DFT results

When Mg on Si's site next to N on O's site in alpha-quartz SiO2 (P3221) (charge +1, spin 1, about C1 symmetry, nucleus: O with 2 Si at 1.59 to 1.63 Å, 2.79 Å from the atom with the most spin) is calculated with PBEsol on HSE06 geometries, the Fermi contact hyperfine coupling a_iso of ¹⁷O is -8.11 MHz, the axial component of the ¹⁷O hyperfine tensor, (A∥ − A_iso)/2 is -2.34 MHz, the C_Q(¹⁷O) is -5.37 MHz and the local spin population from Voronoi analysis is 0.029 electrons.
We ran hybrid DFT (HSE06) on an oxygen–silicon defect pair (O(i)–Si(Hf)) in monoclinic HfO2 (P21/c) (charge +1, spin 1/2, about C1 symmetry, nucleus: O with 1 O at 1.32 Å, 1 Si at 1.83 Å and 1 Hf at 2.68 Å, part of the defect and with the most spin) and found that its Fermi contact hyperfine coupling a_iso of ¹⁷O is -48.1 MHz, its axial component of the ¹⁷O hyperfine tensor, (A∥ − A_iso)/2 is -96.2 MHz, its local spin population from Voronoi analysis is 0.524 electrons, its l = 0 projected spin population in the atom's PAW sphere is 0.009 electrons and its p-projected spin magnetization within the atom's PAW sphere is 0.459 electrons.